{"compound": "Lu4Zr3O12", "space_group": "#2", "system": "neutral Zr(Lu) center (site 1 of 2), 38 atoms per supercell", "method": "PBEsol", "total spin magnetic moment of the cell [μB]": 1, "largest atomic spin magnetic moment [μB]": 0.196}
{"compound": "SnSi5C6", "space_group": "#25", "system": "neutral V(Sn) center, 48 atoms per supercell", "method": "r2SCAN", "total spin magnetic moment of the cell [μB]": 2, "largest atomic spin magnetic moment [μB]": 0.495}
{"compound": "NaCl-type SrO", "system": "Ag(Sr) center, substituted fraction x = 1/16", "method": "HSE06", "remark": "doubtful", "total spin magnetic moment of the cell [μB]": 1, "largest atomic spin magnetic moment [μB]": 0.193}
{"compound": "ordered Cd0.75Zn0.25S0.75Te0.25", "space_group": "#1", "system": "Sb(Cd) center (site 2 of 6), substituted fraction x = 1/12", "method": "MS-PBEl", "total spin magnetic moment of the cell [μB]": 1, "largest atomic spin magnetic moment [μB]": 0.246}
{"compound": "Cs2AuH5", "space_group": "#107", "system": "Ba(Cs) center, substituted fraction x = 1/8", "method": "PBEsol", "remark": "doubtful: the moment doesn't fit the electron count, so bands are partly filled on this k-mesh", "total spin magnetic moment of the cell [μB]": 0.550, "largest atomic spin magnetic moment [μB]": 0.029}
{"compound": "Y2MnSe4", "space_group": "I41/amd", "system": "I substituting for Se, 1 in 16", "method": "PBEsol", "remark": "doubtful: the moment doesn't fit the electron count, so bands are partly filled on this k-mesh", "total spin magnetic moment of the cell [μB]": 19.16, "largest atomic spin magnetic moment [μB]": 4.219}
{"compound": "orthorhombic SiS2", "system": "Bi(S) center, substituted fraction x = 1/32", "method": "PBEsol+SOC", "total spin magnetic moment of the cell [μB]": 0.956, "largest atomic spin magnetic moment [μB]": 0.339, "maximum absolute site-resolved orbital moment m_orb [μB]": 0.054}
{"compound": "anatase (TiO2)", "system": "Ag(Ti) center, substituted fraction x = 1/10", "method": "PBEsol", "total spin magnetic moment of the cell [μB]": 1, "largest atomic spin magnetic moment [μB]": 0.315}
{"compound": "MgH6Cu3O6Cl2", "space_group": "P-3m1", "system": "neutral Cu vacancy, 36-atom cell", "method": "r2SCAN", "remark": "doubtful: the moment doesn't fit the electron count, so bands are partly filled on this k-mesh", "total spin magnetic moment of the cell [μB]": 3.358, "largest atomic spin magnetic moment [μB]": 0.727}
{"compound": "ordered In0.2Al0.8As0.6Sb0.4", "space_group": "#8", "system": "neutral In(As) center (site 2 of 3), 30 atoms per supercell", "method": "LDA", "remark": "doubtful", "total spin magnetic moment of the cell [μB]": 0.492, "largest atomic spin magnetic moment [μB]": 0.066}
{"compound": "HfV2MoO10", "space_group": "#31", "system": "Ti(V) center (site 2 of 2), substituted fraction x = 1/4", "method": "PBEsol+U", "remark": "doubtful", "total spin magnetic moment of the cell [μB]": 0.996}
{"compound": "titanite-type CaGe2O5", "space_group": "#15", "system": "Ga(Ge) center (6-fold site), substituted fraction x = 1/8", "method": "DD-PBE0", "total spin magnetic moment of the cell [μB]": 1}
{"compound": "Cr2TiO4", "space_group": "#70", "system": "neutral Cr(Ti) center, 28 atoms per supercell", "method": "r2SCAN", "total spin magnetic moment of the cell [μB]": 2, "largest atomic spin magnetic moment [μB]": 3.088}
{"compound": "GaAl4N2P3", "space_group": "#119", "system": "Pb(Al) center (site 1 of 2), substituted fraction x = 1/20", "method": "r²SCAN+rVV10", "total spin magnetic moment of the cell [μB]": 0.926, "largest atomic spin magnetic moment [μB]": 0.154}
{"compound": "Sc2CrSbO8", "space_group": "Cmmm", "system": "Ca substituting for Sc, 1 in 8", "method": "N12", "remark": "doubtful: the moment doesn't fit the electron count, so bands are partly filled on this k-mesh", "total spin magnetic moment of the cell [μB]": 3.962, "largest atomic spin magnetic moment [μB]": 1.070}
{"compound": "M'-LuTaO4", "space_group": "P2/c", "system": "Hf substituting for Lu, 1 in 4", "method": "PBEsol", "total spin magnetic moment of the cell [μB]": 0.992}
{"compound": "RbBaBr3", "space_group": "#59", "system": "Sr(Rb) center, substituted fraction x = 1/6", "method": "PBEsol", "total spin magnetic moment of the cell [μB]": 1, "largest atomic spin magnetic moment [μB]": 0.052}
{"compound": "Ga3As2Sb", "space_group": "#146", "system": "neutral V(Ga) center (site 1 of 4), 24 atoms per supercell", "method": "PBEsol", "remark": "doubtful", "total spin magnetic moment of the cell [μB]": 0.194, "largest atomic spin magnetic moment [μB]": 0.025}
{"compound": "ZnMn2SnO6", "space_group": "R3", "system": "P substituting for O (3-fold site), 1 in 24", "method": "PBEsol", "total spin magnetic moment of the cell [μB]": 31, "largest atomic spin magnetic moment [μB]": 3.794}
{"compound": "HMnNiO3", "space_group": "Cmc21", "system": "Au substituting for Mn, 1 in 4", "method": "r²SCAN+rVV10", "total spin magnetic moment of the cell [μB]": 4, "largest atomic spin magnetic moment [μB]": 3.370}
{"compound": "MnGaAlO4", "space_group": "Cmcm", "system": "neutral Ga-on-Mn antisite, 28-atom cell", "method": "TM", "remark": "not the ground state; doubtful: the moment doesn't fit the electron count, so bands are partly filled on this k-mesh", "total spin magnetic moment of the cell [μB]": 15, "largest atomic spin magnetic moment [μB]": 4.505}
{"compound": "ZnN2H4Te", "space_group": "#4", "system": "neutral V(H) center (site 1 of 4), 32 atoms per supercell", "method": "HLE17", "total spin magnetic moment of the cell [μB]": 1, "largest atomic spin magnetic moment [μB]": 0.516}
{"compound": "CsSnGaF6", "space_group": "P1", "system": "neutral H interstitial, 27-atom cell", "method": "PBEsol", "total spin magnetic moment of the cell [μB]": 1, "largest atomic spin magnetic moment [μB]": 0.216}
{"compound": "In2Ga3AlP6", "space_group": "#6", "system": "Pb(Ga) center (site 2 of 3), substituted fraction x = 1/6", "method": "PBEsol+D3", "remark": "doubtful", "total spin magnetic moment of the cell [μB]": 0.036, "largest atomic spin magnetic moment [μB]": 0.004}
{"compound": "HfZr2S4Se2", "space_group": "#164", "system": "Br(Se) center, substituted fraction x = 1/8", "method": "PBEsol", "remark": "doubtful", "total spin magnetic moment of the cell [μB]": 0.005, "largest atomic spin magnetic moment [μB]": 0.001}
{"compound": "CaF2", "space_group": "#189", "system": "neutral H(i) center, 27 atoms per supercell", "method": "LDA", "total spin magnetic moment of the cell [μB]": 1, "largest atomic spin magnetic moment [μB]": 0.502}
{"compound": "SrPdF6", "space_group": "#148", "system": "neutral V(F) center, 32 atoms per supercell", "method": "r²SCAN+D3(BJ)-ATM", "total spin magnetic moment of the cell [μB]": 1, "largest atomic spin magnetic moment [μB]": 0.615}
{"compound": "Ga6PAs5", "space_group": "P31m", "system": "neutral As vacancy (site 1 of 2), 36-atom cell", "method": "PBEsol+D3(BJ)", "remark": "doubtful", "total spin magnetic moment of the cell [μB]": 0.174, "largest atomic spin magnetic moment [μB]": 0.015}
{"compound": "RbAsO2", "space_group": "Pbcm", "system": "neutral As vacancy, 32-atom cell", "method": "PBEsol", "total spin magnetic moment of the cell [μB]": 1, "largest atomic spin magnetic moment [μB]": 0.427}
{"compound": "Rb2CdSbH", "space_group": "#11", "system": "In(Cd) center, substituted fraction x = 1/6", "method": "r²SCAN+D3(BJ)", "total spin magnetic moment of the cell [μB]": 1, "largest atomic spin magnetic moment [μB]": 0.058}
{"compound": "Cu3PS4", "space_group": "#31", "system": "Sb(S) center (site 1 of 3), substituted fraction x = 1/16", "method": "r2SCAN", "total spin magnetic moment of the cell [μB]": 1, "largest atomic spin magnetic moment [μB]": 0.181}
{"compound": "BaCa2Br6", "space_group": "#162", "system": "neutral V(Br) center, 27 atoms per supercell", "method": "PBEsol", "total spin magnetic moment of the cell [μB]": 1, "largest atomic spin magnetic moment [μB]": 0.071}